Crystal; Space group; Theory; Result
Ir4Sn7Pb; P-43m; HSE06 hybrid DFT; "polycrystalline shear modulus in the Voigt-Reuss-Hill approximation 40.27 GPa; Young's modulus (Voigt–Reuss–Hill average) 109.4 GPa; highest zone-center phonon frequency of the computed cell 180.8 1/cm; alloy formation enthalpy from the Fm-3m parent compounds IrSn2 and IrPb2 6.633 meV atom⁻¹; Poisson's ratio (Voigt–Reuss–Hill average) 0.358; longitudinal sound speed in the polycrystalline material 3.975 km s⁻¹"
NbRu2Pt; P4/mmm; PET-OMat-S (machine-learned potential); "polycrystalline shear modulus in the Voigt-Reuss-Hill approximation 146.4 GPa; Young's modulus (Voigt–Reuss–Hill average) 369.3 GPa; elastic constant C11 402.3 GPa; elastic constant C12 174.0 GPa; elastic constant C13 200.3 GPa; elastic constant C33 365.7 GPa"
SrAg2Zn; R3m; MACE-MPA-0 (machine-learned potential); "polycrystalline shear modulus in the Voigt-Reuss-Hill approximation 14.13 GPa; Young's modulus (Voigt–Reuss–Hill average) 37.17 GPa; elastic constant C11 74.24 GPa; elastic constant C12 33.77 GPa; elastic constant C13 18.45 GPa; elastic constant C33 37.37 GPa"
Mo3IrCuAl3; P3m1; GGA-PBEsol; "polycrystalline shear modulus in the Voigt-Reuss-Hill approximation 65.26 GPa; Young's modulus (Voigt–Reuss–Hill average) 173.8 GPa; elastic constant C11 277.2 GPa; elastic constant C12 129.2 GPa; elastic constant C13 104.3 GPa; elastic constant C33 319.0 GPa"
Ca3GaO; Pm-3m; PET-OMAD-S (machine-learned potential); "polycrystalline shear modulus in the Voigt-Reuss-Hill approximation 36.48 GPa; Young's modulus (Voigt–Reuss–Hill average) 89.06 GPa; elastic constant C11 86.84 GPa; elastic constant C12 36.32 GPa; elastic constant C44 46.66 GPa; Poisson's ratio (Voigt–Reuss–Hill average) 0.221"
TaHfMo2P4; Pmm2; PET-OMAD-S (machine-learned potential); "polycrystalline shear modulus in the Voigt-Reuss-Hill approximation 112.5 GPa; Young's modulus (Voigt–Reuss–Hill average) 282.2 GPa; Poisson's ratio (Voigt–Reuss–Hill average) 0.254; longitudinal sound speed in the polycrystalline material 6.096 km s⁻¹; transverse wave speed cT in a polycrystalline solid 3.500 km s⁻¹; elastic Debye temperature θD 466.6 K"
MgIn2SnO6; P-3m1; rVV10; "polycrystalline shear modulus in the Voigt-Reuss-Hill approximation 28.63 GPa; Young's modulus (Voigt–Reuss–Hill average) 78.76 GPa; elastic constant C11 186.8 GPa; elastic constant C12 100.8 GPa; elastic constant C13 93.80 GPa; elastic constant C33 94.59 GPa"
LuTaO4; Cmcm; GGA-PBEsol; "polycrystalline shear modulus in the Voigt-Reuss-Hill approximation 33.75 GPa; Young's modulus (Voigt–Reuss–Hill average) 86.90 GPa; Poisson's ratio (Voigt–Reuss–Hill average) 0.287; longitudinal sound speed in the polycrystalline material 3.881 km s⁻¹; transverse wave speed cT in a polycrystalline solid 2.120 km s⁻¹"